Na$_{2}$TiGeO$_{5}$ (P4/nmm) by PBE => formation energy from the elements -2.22 eV atom⁻¹
Ba$_{3}$SrNd$_{2}$Zn$_{12}$ (Imm2) by r²SCAN => formation energy from the elements -0.30 eV atom⁻¹
Co$_{4}$F$_{11}$ (P1) by r2SCAN+U => formation energy from the elements -2.13 eV atom⁻¹
NaLiFe$_{2}$Se$_{4}$ (I$\bar{4}$) by r2SCAN+rVV10 => formation energy from the elements -0.74 eV atom⁻¹
LaAcNiO$_{4}$ (Cmc2$_{1}$) by r²SCAN => formation energy from the elements -2.95 eV atom⁻¹
BaFe$_{2}$Al$_{9}$ (P6/mmm) by r²SCAN => formation energy from the elements -0.27 eV atom⁻¹
KMn$_{2}$CuAs$_{2}$ (I4$_{1}$md) by r²SCAN => formation energy from the elements -0.46 eV atom⁻¹
Rb$_{2}$P$_{2}$S$_{6}$ (Immm) by r2SCAN+rVV10 => formation energy from the elements -0.82 eV atom⁻¹
YZrSn (Pnma), spin-unpolarized by r²SCAN => formation energy from the elements -0.59 eV atom⁻¹
LiB$_{3}$O$_{5}$ (LBO) (Cm) by r2SCANh => formation energy from the elements -2.51 eV atom⁻¹; vs observed: LiB3O5 (orthorhombic, Pna21): formation enthalpy -2335.9 kJ/mol (298 K)
Ti$_{6}$InAlN$_{2}$ (Fm$\bar{3}$m) by r²SCAN => formation energy from the elements -0.99 eV atom⁻¹
As1 K1 Sb2 Zn3 (P4/nmm) by r2SCAN+rVV10 => formation energy from the elements -0.19 eV atom⁻¹